Calculated properties

Crystal	Space group	Case	Method	Remark	Result
D022 Al3Ti(112) / 7.3 F atoms per nm² / D022 Al3Ti(112) junction	-	bottom to top, close-packed rows parallel, leads twinned	r2SCAN	an idealized interface; a lower structure may exist	minimum F-Al distance 1.77 Å; minimum F-Ti distance 2.05 Å
interstitially F-doped (101)[010] STGB in theta-phase CuAl2	-	segregant areal density 1.08 nm^-2	r2SCAN	a lower structure of the clean boundary exists	minimum F-Al distance 1.80 Å; solute-induced expansion normal to the boundary (relative to the clean boundary) 0.08 Å
AlCo	Pm-3m, #221	one F atom captured by the Al monovacancy, F with 4 Al and 1 Co neighbors, one Co leaving its site to form the antisite Co_Al	r2SCAN	run without spin, though r2SCAN would give the crystal moments	minimum F-Al distance 2.01 Å; minimum F-Co distance 2.03 Å; off-centre distance of fluorine from the closest ideal cobalt site (vacated) 0.96 Å
AlIr	Pm-3m, #221	interstitial fluorine (F_i) diffusion, at the top of the highest barrier on the 3D diffusion pathway, 3 Al and 2 Ir neighboring F	r2SCAN	the real crystal is probably full of vacancies, unlike this ideal one	minimum F-Al distance 1.75 Å; minimum F-Ir distance 2.07 Å; distance from F to the nearest ideal Al lattice site 1.47 Å; jump length λ of the fluorine atom 1.57 Å
fluorine incorporated interstitially at a Σ = 5 symmetric tilt boundary ((310) boundary plane, [001] rotation axis) in RuAl with the CsCl structure	-	segregant areal density 1.18 nm^-2	r2SCAN	-	minimum F-Al distance 1.73 Å; Bader partial charge on the F solute -1.02 e; solute-induced expansion normal to the boundary (relative to the clean boundary) 0.16 Å
Al3Ru2	I4/mmm, #139	one F atom captured by the Ru monovacancy, fluorine with 5 Al in its first coordination shell	r2SCAN	-	minimum F-Al distance 1.82 Å; off-centre distance of fluorine from the closest ideal ruthenium site (vacated) 1.29 Å
Al	Fm-3m, #225	complex of substitutional Ti_Al with off-centre F_Al, 108-site cell, d_pair = 4.19 Å, site-to-site distance 2.82 Å, no host neighbors in common, CN(F–Al) = 3	r2SCAN	-	minimum F-Al distance 1.94 Å; off-center displacement of F 1.58 Å
AlSc	Pm-3m, #221	one F atom captured by the Al monovacancy, F coordinated by 1 Al and 4 Sc	r2SCAN	-	minimum F-Al distance 1.98 Å; minimum F-Sc distance 2.31 Å; off-centre distance of fluorine from the closest ideal aluminum site (vacated) 1.68 Å
AuAl2	Fm-3m	interstitial F, another low site, F next to 2 Al, 1.50 Å from the nearest ideal Al site	r2SCAN	-	minimum F-Al distance 1.79 Å
interstitial F at the Σ11 (113)[1-10] symmetric tilt grain boundary in L12 Al3Sc	-	segregant areal density 0.9 nm^-2	r2SCAN	-	minimum F-Al distance 1.80 Å; minimum F-Sc distance 2.05 Å; Bader partial charge on the F solute -0.98 e; solute-induced expansion normal to the boundary (relative to the clean boundary) 0.08 Å
Al2Pt	Fm-3m, #225	fluorine at an interstitial site, most favorable position, F surrounded by 2 Al and 1 Pt atoms	r2SCAN	-	minimum F-Al distance 1.81 Å; minimum F-Pt distance 2.32 Å; distance from F to the nearest ideal Al lattice site 1.49 Å